When planar-constrained hexagonal h-GaN with 12.5% of the cations replaced by B (stress-free, one quasi-random Ga42B6N48 cell) is calculated with PBEsol (remark: the same calculation in HSE06 missed its lab check), the theoretical band gap (counting any defect levels) is 1.90 eV.
We ran DD-RSH-CAM on O at an interstitial site (Oᵢ) in hexagonal cadmium(II) sulfide and found that its distance from the O atom to its nearest neighbour, S (charge +1) is 1.54 Å and its distance from the O atom to its nearest neighbour, S (charge 0) is 1.60 Å.
When N at the O position (N(O)) in Dy₂O₃ (dysprosium(III) oxide) [Ia-3] (with the pure elements as reservoirs) is calculated with r²SCAN with HSE06 band edges (remark: the guest's 4f shell is frozen; not checked against measurements), the formation energy with Fermi level in mid gap is 5.38 eV and the most stable charge with Fermi level in mid gap is -1 e.
We ran r²SCAN+rVV10 on SiH2(NHtBu)2 adsorbed on bare TiN(100) (coverage 0.56 per nm², intact) and found that its deformation energy of the surface is 0.44 eV, its deformation energy of the adsorbate is 2.52 eV, its interaction energy of the deformed adsorbate and surface is -5.44 eV and its nonlocal dispersion term of the adsorption energy is -0.93 eV.
We ran LDA on the 8-formula-unit CaTiO₃ perovskite supercell with 5 Hf substituted for Ti (one quasi-random cell, stress-free, space group P1, pseudocubic axes a ≤ b ≤ c, single domain at 0 K and fixed strain) (remark: the same calculation in r2SCAN+rVV10 missed its lab check; the cell is polar, so this may be a frozen ferroelectric's response; r2SCAN+rVV10 overestimates undoped CaTiO3's permittivity) and found that its lowest principal static permittivity is 32.6, its middle principal static permittivity is 36.5 and its highest principal static permittivity is 45.6.
When Al-doped rutile TiO₂ with 2 Al replacing Ti and 1 O vacancy per 8 formula units (lowest arrangement found, (001) film at +2% biaxial strain, space group Cm) is calculated with PBEsol (remark: not checked against measurements), the strain energy relative to the stress-free cell is 20.8 meV per formula unit and the mean in-plane stress (positive if tensile) is 5.2 GPa.
We ran PBEsol on the band of the rock of CH3 bonded to N (the 3rd highest in wavenumber of 3 such; 2 modes per cell) at the reacting site after the step SiMe3(NMe2) → SiMe3* + NMe2* on clean alpha-Al₂O₃ (0001) (1.4 nm² cell) (remark: such values missed their lab check in r2SCAN+rVV10; the product may have lower forms) and found that its harmonic wavenumber (intensity-weighted mean) is 1052 cm-1.
We ran transition-state theory on r²SCAN+rVV10 on the reaction O-AlCl2* + OH → O-AlCl(OH)* + Cl (ligand's substitution by a radical; following O-H* + AlCl3 → O-AlCl2* + HCl; the grafted Al is bonded to one O and one OH of the surface) on low-cristobalite SiO₂(101) carrying 4.9 single (Q³) SiOH groups per 100 Å² (1.63 nm² cell) (remark: not checked against measurements; an electron probably moves on adsorption; the products lie above the transition state; the surface has already gained unpaired spins) and found that its log10 of the rate constant of crossing the barrier in s⁻¹ (from the adsorbed state, 100 °C) is 9.6, its log10 of the rate constant of crossing the barrier in s⁻¹ (from the adsorbed state, 200 °C) is 10.2, its log10 of the rate constant of crossing the barrier in s⁻¹ (from the adsorbed state, 300 °C) is 10.5 and its log10 of the rate constant of crossing the barrier in s⁻¹ (from the adsorbed state, 400 °C) is 10.8.
When Si-Si scission by OH⁻(aq) (Si model cluster: SiH₂(OH)-SiH(SiH₃)₂) (3 further explicit waters, etchant at 1 mol/L, direct path with no adduct) is calculated with LC-ωPBE-D3(BJ)/SMD//B3LYP-D4 (remark: this method missed its lab check), the Gibbs energy barrier at 25 °C (largest rise from the reactants or any minimum reached first) is 74.9 kJ/mol and the log10 of the Eyring rate per bond in s⁻¹ (25 °C, 1 mol/L of etchant) is -0.3.
When As at the O position (As(O)) in β-gallia (on the O site with 4 Ga neighbours at a mean 2.01 Å, net spin 0 μB at charge +5 and 1 μB at charge +4) is calculated with HSE06 (remark: it has rearranged away from the named sites; the same atoms are lower as another defect; one charge is never the lowest (negative U); an unsure charge correction; such values missed their lab check), the relaxation energy (charge +5, from the geometry of charge +4) is 1.95 eV, the Huang Rhys factor (charge +5, from the geometry of charge +4) is 45, the effective phonon energy (charge +5, along the +5/+4 configuration coordinate) is 40 meV and the effective phonon energy (charge +4, along the +5/+4 configuration coordinate) is 30 meV.
We ran HSE06 on a vacancy of O in monoclinic ZrO2 [P21/c] (in its lowest form at each charge) (remark: not checked against measurements) and found that its lowest principal value of the elastic dipole (positive if it expands the crystal) (charge +2, Fermi level at the valence band top) is -5.1 eV, its middle principal value of the elastic dipole (positive if it expands the crystal) (charge +2, Fermi level at the valence band top) is 2.9 eV and its highest principal value of the elastic dipole (positive if it expands the crystal) (charge +2, Fermi level at the valence band top) is 5.3 eV.
When SiBrCl₃ on tetragonal WSi₂(112) with Si termination is calculated with rev-vdW-DF2 (remark: this method missed its lab check on binding energies), the harmonic free energy of adsorption at 10 Pa (200 °C) is 0.81 eV, the harmonic free energy of adsorption at 10 Pa (300 °C) is 1.06 eV and the harmonic free energy of adsorption at 10 Pa (400 °C) is 1.30 eV.